DFT results

Within HSE06 hybrid DFT, BaSeAsPO$_{8}$ in Cm, #8 is found to have a computed band-gap energy of 3.80 eV.
A gold-for-nickel substitution in La$_{3}$NiAlS$_{7}$ in P6$_{3}$, #173 (1 in 4) was studied in r2SCAN meta-GGA (remark: not the ground state), where its computed maximum bandgap in the neighbourhood of the Fermi energy equals 0.838 eV and its computed E$_{gap}$ (HOMO-LUMO) equals 0.000 eV.
Within r2SCAN meta-GGA, a neutral nickel monovacancy (next to 2 Co, 8 Cu and 2 Ni) in CoNi$_{3}$Cu$_{4}$ in P$\bar{4}$m2, #115 (32-atom cell) is found to have an average outward relaxation of the first-neighbor shell around the defect of -0.018 angstrom and a largest host-atom relaxation distance of 0.050 angstrom.
Within MEAM (force field), Pt8Ni in I4/mmm (remark: without LO-TO splitting) is found to have an ω$_{max}$(Γ) of 186 cm-1.